* gaseous GeH2Cl, name: chlorogermyl radical: binary-encounter-Bethe (BEB) theory on G0W0 levels//ωB97X-D3(BJ) (remark: not checked against measurements) 70 eV total electron ionisation (EI) cross-section 8.03 Å², 100 eV total electron ionisation (EI) cross-section 7.47 Å², 200 eV total electron ionisation (EI) cross-section 5.54 Å², 500 eV total electron ionisation (EI) cross-section 3.07 Å², 1000 eV total electron ionisation (EI) cross-section 1.82 Å²
* layered hexagonal phase of Al0.75Sc0.25N with zirconium on 6.25% of the cation sites and a compensating cation-vacancy concentration of 2.08% of those sites, constrained to stay flat, film constrained in plane to the (0001) net of the wurtzite phase, equibiaxial strain +2%, alloy modeled by one Al32Sc12Zr3N48 SQS: r2SCAN meta-GGA (remark: not checked against measurements) energy difference from the wurtzite film, E − E_film(wurtzite) 111.6 meV per formula unit
* the second intermediate in the aqueous cleavage of the Si-O bond of Si(CH3)2(OH)-OSi(OH)3 (a cluster model of a low-k organosilicate) by H2PO4⁻, 3 further explicit waters, etchant at 1 mol/L, associative path; at this point: adduct: ωB97M-V/SMD//B3LYP-D4 Si-O Wiberg bond order (bond to the leaving group) 0.65, IAO net charge q(Si) of the central atom 1.66 e, IAO partial charge of the leaving oxygen atom -0.99 e
* monoclinic gallium oxide, silicon at an interstitial site (Si(i)), direction-averaged, defect charge +4, carrier-phonon scattering not included: HSE06 (partly with r2SCAN force constants) + T-matrix and Boltzmann transport (remark: the same calculation in r2SCAN missed its lab check on dopants that give free carriers; the defect's scattering is probably a little low; rough, as a distortion around the defect is nearly unstable) κph (T = 300 K, n_def = 1 × 10¹⁷ cm⁻³) 16.2 W/mK, lattice thermal conductivity κL (300 K, 1e18 defects/cm³) 15.8 W/mK, phononic thermal conductivity at 300 K with 1 × 10¹⁹ defects per cubic centimetre 13.9 W/mK, 300 K lattice thermal conductivity at a defect density of 1E20 cm-3 8.31 W/mK, kL (300 K, defect conc. 1e21 cm⁻³) 3.43 W/mK
* the reaction Cu(P(CH3)3)(Cp)* + H* → Cu(P(CH3)3)* + CpH* on Al-terminated θ-CuAl2(001) precovered with 16.4 H per nm², 1.83 nm² cell: RPBE//rev-vdW-DF2 (remark: the barrier may be too high, as the path starts above the reactants' lowest state; the surface itself rearranges; the layer rearranges into a higher form than its reference, and a lower one may exist; may include a further rebuilding of the surface; DFT didn't follow the whole path; the clean surface's cell may differ in width; the clean surface's value is doubtful; it binds differently on the clean surface) transition-state energy relative to that on the clean surface, both referenced to the gas phase 1.62 eV
* adsorbed manganese cluster of 6 atoms on clean ZrN(100), lowest-lying isomer found, unreacted with the support: DFT (PBEsol) (remark: the same calculation in r2SCAN+rVV10 missed its lab check) energy gain per atom on clustering of isolated adatoms (positive if clustering is favorable) 1.04 eV, binding energy of one atom to the rest of the adsorbed cluster, relative to an isolated adatom (positive if bound) 1.21 eV, mean adsorption energy per atom relative to free atoms (positive = exothermic) 3.34 eV, reaction energy for dissociation into adsorbed fragments of 4 and 2 atoms 1.93 eV, reaction energy for dissociation into adsorbed fragments of 3 and 3 atoms 2.65 eV
* amorphous In-Ga-Zn oxide (In:Ga:Zn = 3:2:1), O atom (bonded to 1 In, 1 Ga and 2 Zn; 3.24 Å from the defect) at interstitial H (charge -1; as H on metal; nearest metals In at 1.8 Å, In at 1.9 Å, Zn at 3.0 Å, In at 3.2 Å and Ga at 3.2 Å): r2SCAN meta-GGA (remark: not checked against measurements; a learned potential made the glass; usually not the lowest form at this charge; includes a lasting rearrangement of the glass; without the cell's charged background, about 0.2 eV higher per unit of positive charge; with the core hole its sign may differ) initial-state O 1s core-level binding energy shift relative to the O average in the defect-free film 0.67 eV, O 1s BE shift (initial state only, same atom, defective minus pristine) 0.16 eV
* amorphous In-Ga oxide (In:Ga = 1:2), In atom (bonded to 6 O; 3.32 Å from the defect) at an O vacancy (charge +2; the missing O was bonded to 1 In and 2 Ga; nearest metals Ga at 1.8 Å, In at 2.1 Å, Ga at 2.6 Å, Ga at 3.2 Å and In at 3.3 Å): LAK on r2SCAN geometries (remark: such values missed their lab check, which had only other elements; a learned potential made the glass; includes a lasting rearrangement of the glass) indium-115 quadrupolar coupling C_Q 202 MHz
* unpassivated germanium (100) in the p(2×2) tilted-dimer structure, O atom (bonded to H and C) of intact adsorbed CF3COOH, adsorption density 0.78 nm⁻²: HSE06 ΔSCF on r2SCAN+rVV10 geometries (remark: not checked against measurements) O 1s BE shift (ref. O bound to H and C in CF3COOH gas) -4.00 eV
* gas-phase dissociative ionization e⁻ + Hf(NH2)2(NMe2) → Hf(NH2)2 + NMe2⁺ (rearranged) + 2 e⁻: PBE0-D3(BJ)//ωB97X-D3(BJ) (remark: not checked against measurements; the spin-orbit correction may lower a closed shell slightly too much) thermodynamic threshold (T = 0 K) 9.74 eV
* *CH3NCH2 → *CH2NCH2 + *H over Pt(111): harmonic transition-state theory on rev-vdW-DF2 (remark: this method missed its lab check on barriers) log₁₀ of the forward rate constant kf (s⁻¹) at 200 °C 6.7, log₁₀ of the forward rate constant kf (s⁻¹) at 300 °C 7.9, log₁₀ of the forward rate constant kf (s⁻¹) at 400 °C 8.7, log10 kb (s⁻¹ per site, unit coverages) at 300 °C 6.7, log10 of the reaction probability per incident gas molecule at 300 °C 0.0
* non-crystalline La2Si2O7, reaction La-O + NH3 → La-NH2 + H-O of one molecule with one La-O bond, lowest value found among bonds of this type: r2SCAN+rVV10 (remark: barely checked against measurements; a learned potential made the glass; probably about 0.2 eV too low, to judge by coupled cluster on molecules; the search is unsure in glasses with a metal; the attacked bond doesn't fully break) transition-state energy relative to the gas-phase molecule and pristine glass -0.10 eV
* pristine copper (100) substrate, surface Cu atom (bonded to H and 8 Cu; level with the adsorbate-free surface's top heavy atom; one of 6 alike) beside the adsorbed product of the step H2 → H* + H* (H2 dissociates at a bond to H), adsorption density 0.99 nm⁻²: r2SCAN ΔSCF on r2SCAN+rVV10 geometries (remark: the product may have lower forms) BE(Cu 2p3/2) relative to the Fermi edge with single-line experimental calibration 932.59 eV, Cu 2p3/2 binding energy shift relative to the substrate peak -0.21 eV, initial-state component of the Cu 2p3/2 binding energy shift with respect to the substrate line -0.43 eV, screening component of the substrate-referenced copper 2p3/2 binding-energy shift 0.22 eV
* initial complex formed between Nb(CH3O)F4 and CH3OH in the gas phase before protolytic cleavage to Nb(CH3O)2F3 and HF, S = 0: PBE0-D3(BJ)//ωB97X-D3(BJ) (remark: not checked against measurements) 298 K enthalpy referenced to the isolated reactants -82.6 kJ/mol
* Hf(OH)4(H2O)2 + C3H7NO3 = Hf(C3H6NO3)(OH)3(H2O) + 2 H2O (aqueous), ligand, in any protonation state: L-serinate: ωB97M-V/SMD//B3LYP-D4 with 12 explicit outer waters plus a DLPNO-CCSD(T) correction found without them (remark: not checked against measurements, and ωB97M-V/SMD's mean absolute error on binding constants is 2.5 log units) logarithm of the equilibrium constant (log_10 K) at 25 °C 5.1
* pristine aluminum (111) substrate, Cl atom (in Cl4W; bonded to W; one of 2 alike) of the adsorbed product of the step WCl5 → WCl4* + Cl*, adsorption density 0.91 nm⁻²: RPBE ΔSCF on r2SCAN+rVV10 geometries (remark: its lab check passed, but had no case like this; the product may have lower forms) BE(Cl 2p3/2) relative to the Fermi edge with single-line experimental calibration 198.24 eV
* the reaction HCOOH* → HCO* + OH* on Mo(321) precovered with 3.6 N(CH3)2 per nm², 1.11 nm² cell: harmonic transition-state theory on RPBE//rev-vdW-DF2 (remark: only an estimate, as no saddle converged) log₁₀ of the forward rate constant kf (s⁻¹) at 200 °C 12.0, log₁₀ of the forward rate constant kf (s⁻¹) at 300 °C 12.2, log₁₀ of the forward rate constant kf (s⁻¹) at 400 °C 12.3, log10 kb (s⁻¹ per site, unit coverages) at 300 °C -2.8
* GaN(0001), with three F for every four top Ga atoms, reaction Ga(NMe2)2* + F* + Ga(NMe2)3(g) → Ga(NMe2)3* + GaF(NMe2)2(g) at a top Ga atom (originally bonded to 3 N and 3 F), 1.40 nm² cell: r2SCAN+rVV10 (remark: not checked against measurements; a state may be metastable; includes a rearrangement of the surface; the polar slab has an unscreened field) ligand uptake energy (negative = exothermic) 1.11 eV
* Ni(iPr-dad) adsorbed on Ni/Si-terminated NiSi(010) (axes b < a < c), iPr-dad: 1,4-diisopropyl-1,4-diazabutadiene: optB88-vdW//rev-vdW-DF2 (remark: the same calculation in rev-vdW-DF2 missed its lab check; the surface itself rearranges) formation energy w.r.t. Ni(s) + CH4(g) + NH3(g) + H2(g) 4.72 eV
* alpha-alumina, lead replacing aluminum (Pb(Al)), spin state with total moment 0 μB for defect charge +1 and 1 μB for defect charge 0: DD-r2SCAN (0/+1) donor level above the valence band 5.23 eV, (0/+1) donor level below the conduction band 4.92 eV
* dissociation of adsorbed Ru(dmbd)(CO)3 into adsorbed Ru(CH3C(CH2)C(CH2)CH2)(CO)3 and adsorbed H on Ru(10-15) carrying 5.9 preadsorbed CO per nm², 1.69 nm² cell, dmbd: 2,3-dimethylbutadiene: rev-vdW-DF2 breaking C-H bond distance at the TS 1.49 angstrom, imaginary frequency of the transition state (magnitude, rigid slab) 884 1/cm, q_ads(TS), net Bader charge -0.91 e, ZPE(TS) − ZPE(reactant state) -0.14 eV
* a-SiO2 (4.1 OH/nm²), band of the C-H stretch of CH3 bonded to C (one mode per cell) at the reacting site before the step (O)2Hf(NEtMe)2* + H2O → (O)2Hf(NEtMe)(OH)* + HNEtMe (earlier: Hf(NEtMe)4 binds at O-H and loses NEtMe as HNEtMe, then the grafted group loses NEtMe as HNEtMe to another O-H), computational cell 1.5 nm² in area: r2SCAN+rVV10 (remark: such values missed their lab check in r2SCAN+rVV10; one small patch, and a learned potential made the glass) harmonic vibrational frequency 3076 1/cm, anharmonic vibrational frequency in the Morse approximation 2950 1/cm, harmonic wavenumber with deuterium substituted for hydrogen 2270 1/cm
* Sb_2 on clean Si(100)-p(2×2) with buckled dimers, lowest-lying isomer found, unreacted with the support: rev-vdW-DF2 (remark: the same calculation in r2SCAN+rVV10 missed its lab check) mean adsorption energy per atom relative to free atoms (positive = exothermic) 3.72 eV
* hydroxylated monoclinic HfO2(001), with 7.6 bridging OH per nm², then modified (OH replaced by Cl: 1.9 per nm²), recoil ejection of HfCl from the surface, kick along the outward normal to the group HfCl as a whole, which has 5 Hf-O bonds to the surface and whose Hf lies 2.25 Å below the highest atom, 1.06 nm² cell at 0 K, one trajectory after a recoil of 20.37 eV, the departing fragment being the kicked atoms with any ligands that hung on them, less any that have broken away: r2SCAN molecular dynamics (remark: may be off, as the trajectory didn't conserve energy well) surface-normal kinetic energy of the escaping fragment at 13.3 fs 18.08 eV, surface-normal kinetic energy of the escaping fragment at 25.3 fs 14.99 eV, surface-normal kinetic energy of the escaping fragment at 40.3 fs 11.53 eV, surface-normal kinetic energy of the escaping fragment at 56.8 fs 8.87 eV, surface-normal kinetic energy of the escaping fragment at 74.8 fs 7.10 eV, surface-normal kinetic energy of the escaping fragment at 95.8 fs 5.70 eV
* gas-phase ligand exchange Nb(N(CH3)2)5 + Al(CH3)3 → Nb(N(CH3)2)4(CH3) + Al(N(CH3)2)(CH3)2: PW6B95-D3(BJ)//ωB97X-D3(BJ) (remark: not checked against measurements; the saddle lies below the separated products) enthalpy of the singlet transition state relative to the separated reactants at 298 K -40.1 kJ/mol
* amorphous Ga-Zn oxide (Ga:Zn = 5:1), O atom (neighbours Ga at 1.89 Å (which has 4 O), Ga at 1.91 Å (4 O), Ga at 1.91 Å (4 O)), defect-free, quenched sample 4, 1 eV broadening, energy scale calibrated to ZnO's measured peak: r2SCAN with a full core hole (remark: not checked against measurements; a learned potential made the glass) O K-edge σ_abs at peak 1 of 3 1.71 Mb, maximum cross-section σ_max of O K-edge absorption peak 2 of 3 1.11 Mb, σ_abs at the 3rd of 3 O K-edge peaks 0.39 Mb
* F-modified TiN(100) (N → 3 F, 1.4 per nm²), initially bare, recoil ejection of F from the surface, F atom 2.01 Å below the topmost atom, with 5 F-Ti bonds to the surface, recoil along the outward surface normal, 0.71 nm² cell, 0 K: r2SCAN molecular dynamics (remark: not checked against measurements; the fragment may still share charge with the slab where its flight was stopped; from the kinematics of one elastic head-on hit from behind, so not a sputtering threshold) kinematic minimum of the He ion energy for producing the threshold recoil 17.1 eV, kinematic minimum of the Ne ion energy for producing the threshold recoil 9.86 eV, kinematic minimum of the Ar ion energy for producing the threshold recoil 11.3 eV, kinematic minimum of the Kr ion energy for producing the threshold recoil 16.3 eV, kinematic minimum of the Xe ion energy for producing the threshold recoil 22.3 eV, minimum electron kinetic energy needed to reach the recoil threshold 79.2 keV
* amorphous InGaZnO4 (cooled at 270 K/ps), hydroxyl's O at interstitial H (charge -1; with two electrons trapped on metals): r2SCAN ΔSCF (remark: a learned potential made the glass; without the cell's charged background, about 0.2 eV higher per unit of positive charge; some sites may ionize in a larger cell; some sites aren't minima in HSE06; most sites include a lasting rearrangement of the glass; most sites are probably less stable than at charge +1) mean O 1s core-level binding-energy shift over 34 sites (relative to the O mean in the defect-free film) 1.17 eV, Eb(O 1s, lowest of 34 sites) − Eb(O 1s, defect-free film mean) 0.00 eV, highest of 34 site-resolved oxygen 1s binding-energy shifts, with the oxygen mean in the defect-free film taken as zero 2.09 eV, average O 1s binding energy of the 6 sites bonded to 2 In and 1 Zn minus the average for O in the defect-free film 0.94 eV
* wurtzite AlN (space group P63mc), Y on Al's site next to Zr on Al's site, charge -1, spin 1, about Cs symmetry, nucleus: Al with 4 N at 1.86 to 1.89 Å, 2.91 Å from the atom with the most spin, mean of 2 alike: HSE06 hybrid DFT (remark: sensitive to the k-mesh; the sign means little, as η is near 1) e²qQ/h of ²⁷Al -3.35 MHz, η_EFG 0.90
* gas-phase dissociation Y(NH2)(OEt)2 → Y(NH2)(OEt) + OEt: ωB97M-V//ωB97X-D3(BJ) (remark: not checked against measurements; a structure keeps a stray imaginary mode) ΔE_diss(0 K) 4.82 eV
* amorphous In-Zn mixed oxide with a molar In-to-Zn ratio of 5:1, H atom (neighbours In at 1.86 Å (which has 5 O), In at 2.03 Å (5 O); nearest O at 2.44 and 2.53 Å) at interstitial H (charge -1; as H on metal; nearest metals In at 1.9 Å, In at 2.0 Å, Zn at 2.7 Å, In at 2.9 Å and In at 3.5 Å): r2SCAN meta-GGA (remark: such values missed their lab check, which had only other elements; a learned potential made the glass; usually not the lowest form at this charge; includes a lasting rearrangement of the glass) ²H quadrupole coupling C_Q (eQV_zz/h) 0.059 MHz, quadrupolar asymmetry 0.13
* Ni(s) growth from the gas-phase reactants Ni(CH2CHCH2)2 + 7 H2 with 6 CH4 as the gaseous by-product: RPBE//rev-vdW-DF2 (remark: this method missed its lab check, putting depositions too far uphill) ΔE_rxn (electronic) -7.76 eV, Gibbs free energy of reaction at 200 °C and 1 bar partial pressure of each gas -5.73 eV, Gibbs free energy of reaction at 300 °C and 1 bar partial pressure of each gas -5.53 eV, Gibbs free energy of reaction at 400 °C and 1 bar partial pressure of each gas -5.30 eV